First-principles data

At the PBEsol+DMFT level, L10 NiFe shows a largest screened d-shell local moment in the paramagnetic phase of 2.077 μ_B and a highest instantaneous on-site magnetic moment of the d electrons of 2.498 μ_B.
According to r2SCAN, AgZnGaS3 (space group No. 8) (remark: doubtful) has a harmonic mean of the directional hole effective masses of 1.141 m₀.
At the LDA level, ZrIr4Sn6 (space group I-42m) shows a calculated band gap of 0.00 eV.
At the r2SCAN+D3(BJ) level, substitutional silicon on the aluminum site in CaScAu4Al2 (space group No. 166) (1/8 substitution) shows an electronic density of states near the Fermi level (within about 0.4 eV) of 0.371 states/eV per atom.